Formula	Symmetry	Case	Theory	Remark	Substitution energy [eV]
WMoS3Se	-	Sb substituting for Se in a sheet, 1 in 6	DFT-PBEsol	-	2.1
orthorhombic ordered SrMg<sub>0.25</sub>Zn<sub>0.75</sub>	Pmm2	calcium atom occupying a strontium lattice site (next to 7 Zn), 1 out of 16	DFT-HSE06	-	0.0
hexagonal InGaO<sub>3</sub>	-	lutetium atom occupying an indium lattice site, 1 out of 6	DFT-PBEsol	-	-4.6
Bi2Te3-type In<sub>2</sub>Te<sub>3</sub>	-	antimony atom occupying a tellurium lattice site (6-fold site), 1 out of 21	HSE06+D3(BJ)	-	1.0
stannite-type Cu<sub>2</sub>ZnSnS<sub>4</sub>	-	tantalum atom occupying a zinc lattice site, 1 out of 4	DFT-r2SCAN	-	1.3
tetragonal Hf<sub>2</sub>Ge	I4/mcm	sodium atom occupying a hafnium lattice site, 1 out of 16	MACE-MPA-0 (machine-learned potential)	-	2.9
cubic Mn<sub>2</sub>CoAl	F-43m	gallium atom occupying a manganese lattice site (next to 4 Co and 4 Mn), 1 out of 16	BEEF-vdW	-	-0.6
cubic Zr<sub>6</sub>BiSb	Pm-3	silver atom occupying a bismuth lattice site, 1 out of 4	r²SCAN+SOC	-	0.8
tetragonal Li<sub>2</sub>CuAsS<sub>4</sub>	I-42m	zinc atom occupying a lithium lattice site, 1 out of 8	DFT-PBEsol	-	1.1
hexagonal Zr<sub>2</sub>AuC	P6<sub>3</sub>/mmc	boron atom occupying a carbon lattice site, 1 out of 8	DFT-PBEsol	-	0.9
MgZn5S4Se2	P3m1	Cl substituting for Se (next to 3 Mg and 1 Zn), 1 in 6	DFT-r2SCAN	-	1.1
AlB2	P6/mmm	Co substituting for Al, 1 in 18	PET-OMat-S (machine-learned potential)	-	-0.4
L12 PtNi<sub>3</sub>	-	tantalum atom occupying a nickel lattice site, 1 out of 24	DFT-PBEsol	-	-1.7
2H-NbSe2	P63/mmc	S substituting for Se, 1 in 16	rev-vdW-DF2	-	-0.6
hexagonal Mg<sub>4</sub>IrNiIn<sub>2</sub>	P-6m2	cadmium atom occupying a magnesium lattice site (next to 3 In, 3 Ir, 4 Mg and 1 Ni), 1 out of 16	r²SCAN+SOC	doubtful: it includes the strain energy of another functional's geometry	0.3
monoclinic Sn<sub>2</sub>GeS<sub>2</sub>Se<sub>4</sub>	C2/m	vanadium atom occupying a tin lattice site, 1 out of 6	PET-OMat-S+D3(BJ) (machine-learned potential)	-	-0.6
D022 Pd<sub>3</sub>In	-	magnesium atom occupying an indium lattice site, 1 out of 8	DFT-PBEsol	-	0.1
ZrB2	P-3m1	Y substituting for Zr, 1 in 18	DFT-HSE06	doubtful: it includes the strain energy of another functional's geometry	1.4
tetragonal CaTiNbIr<sub>2</sub>	I-4m2	hafnium atom occupying a calcium lattice site, 1 out of 5	DFT-r2SCAN	-	0.8
L12 FePt<sub>3</sub>	Pm-3m	germanium atom occupying a platinum lattice site, 1 out of 24	PET-OMat-S (machine-learned potential)	not the ground state	-0.1
hexagonal Zr<sub>3</sub>Ta<sub>2</sub>Ge<sub>3</sub>	P6<sub>3</sub>/mcm	manganese atom occupying a zirconium lattice site, 1 out of 12	DFT-r2SCAN	-	1.5
tetragonal Ba<sub>2</sub>V<sub>5</sub>O<sub>9</sub>	P4/mmm	sulfur atom occupying an oxygen lattice site (site 4 of 4), 1 out of 18	DFT-r2SCAN	-	4.7
orthorhombic IrCuAl<sub>2</sub>	Cmme	tin atom occupying an aluminum lattice site (12-fold site), 1 out of 24	DFT-r2SCAN	-	2.7
triclinic Cu<sub>2</sub>HfSe<sub>3</sub>	P-1	chlorine atom occupying a selenium lattice site (next to 3 Cu and 3 Hf), 1 out of 12	DFT-HSE06	doubtful: it includes the strain energy of another functional's geometry	1.1